DFT results

4H-SiC in P63mc, Sc on Si's site next to a vacancy of C, 4H polytype, charge -1, on the C site with 4 Si at 1.88 to 1.90 Å and the Si site with 4 C at 1.88 to 1.89 Å | DFT-r2SCAN (remark: the ground state's spin is unsure; the vacancy's electrons may be shared out unevenly) | avg. Bader charge (4 Si sites, 3.3 Å from defect center) 2.74 e | Q_Si (Bader, single atom at r = 3.4 Å from the defect centre) 2.73 e | avg. Bader charge (2 C sites, 3.7 Å from defect center) -2.73 e | Q_Si (Bader, single atom at r = 4.0 Å from the defect centre) 2.75 e
(100)-oriented Si0.5Ge0.5 in the 2×1 dimer reconstruction with one chemisorbed Cl at every dimer atom, surface Si atom (bonded to Cl, Si and 3 Ge; 2.9 Å below the adsorbate-free surface's top heavy atom) beside intact adsorbed pyridine, surface concentration Γ = 0.82 nm⁻² | r2SCAN on r2SCAN+rVV10 geometries (remark: one random arrangement of the alloy; a bond of the surface opens) | Bader charge on Si in the ground state 0.82 e | Bader charge on Si in the core-hole state, including the charge of the hole -0.38 e
clean m-ZrO2(-111), Si atom (bonded to 4 F, and to O of the surface) of intact adsorbed SiF4, surface concentration Γ = 0.75 nm⁻² | r2SCAN on r2SCAN+rVV10 geometries (remark: at best metastable, as a reacted form is lower) | Bader charge on Si in the ground state 3.27 e | Bader charge on Si in the core-hole state, including the charge of the hole 3.53 e | Bader electrons gained by the adsorbate upon core-hole creation (overestimates the charge transfer) 0.31
(2×1)-reconstructed Si(100) surface with one Si–OH and one Si–H per dimer, all Si–OH on the same side of the row, Si atom (in Cl4Si2; bonded to Cl and Si, and to 2 O of the surface) of the adsorbed product of the step O-H* + O-Si(SiCl3)Cl2* → (O)2Si(SiCl3)Cl* + HCl (earlier: Si2Cl6 binds at O-H and loses Cl as HCl; SiCl3 = trichlorosilyl), surface concentration Γ = 0.85 nm⁻² | r2SCAN on r2SCAN+rVV10 geometries (remark: the surface is metastable, as it has a lower form; the product may have lower forms) | Bader charge on Si in the ground state 2.48 e | Bader charge on Si in the core-hole state, including the charge of the hole 1.93 e | Bader electrons gained by the adsorbate upon core-hole creation (overestimates the charge transfer) 0.42